Calculated properties

SnPtS2Se2 in P2/m | rev-vdW-DF2 (remark: without LO-TO splitting) | highest zone-center phonon frequency 298 cm⁻¹
SnPbO2 in P4mm, -1.5% biaxial strain in the (001) plane | PBE+D3(BJ) (remark: without LO-TO splitting) | highest zone-center phonon frequency 454 cm⁻¹
rhombohedral Sc2Ag5Al in R-3m | PET-OMat-S (machine-learned potential) (remark: without LO-TO splitting) | highest zone-center phonon frequency 210 cm⁻¹
monoclinic YInN2 in Cm | PET-OMat-S (machine-learned potential) (remark: without LO-TO splitting) | highest zone-center phonon frequency 546 cm⁻¹
LiFeP in P4/nmm, +1.5% uniaxial strain along [001] | r2SCAN (remark: without LO-TO splitting) | highest zone-center phonon frequency 419 cm⁻¹
Au4PbSiP4 in Amm2 | PET-OMat-S (machine-learned potential) (remark: without LO-TO splitting) | highest zone-center phonon frequency 504 cm⁻¹
rhombohedral Sb2Se2Te in R-3m, -1% biaxial strain in the (0001) plane | PBE+D3(BJ) (remark: without LO-TO splitting) | highest zone-center phonon frequency 197 cm⁻¹
trigonal MgB2Br8 in P-3m1 | PET-OMat-S+D3(BJ) (machine-learned potential) (remark: without LO-TO splitting) | highest zone-center phonon frequency 630 cm⁻¹
orthorhombic GeSi2 in Imm2 | PBEsol (remark: without LO-TO splitting) | highest zone-center phonon frequency 478 cm⁻¹
tetragonal hafnium dioxide in P42/nmc | LDA (remark: without LO-TO splitting) | highest zone-center phonon frequency 683 cm⁻¹ [experimental value: HfO2 (monoclinic, P21/c): highest zone-centre phonon 774 cm⁻¹ (highest Raman-active mode, Raman spectroscopy)]
rhombohedral NaLiSnMoO6 in R3 | PBEsol (remark: without LO-TO splitting) | highest zone-center phonon frequency 850 cm⁻¹
half-Heusler ZrPtGe, on the lattice of TiPtGe | AM05 (remark: without LO-TO splitting) | highest zone-center phonon frequency 256 cm⁻¹